Computed values

monoclinic lanthanum oxyorthosilicate, Lu at the La position (LuLa) (8-fold site), 1 in every 8 substituted by PBEsol → substitution energy 0.61 eV
Sr3V2O8 [R-3m], Pb substituting for Sr (10-fold site), 1 in 6 by r2SCAN → substitution energy 4.59 eV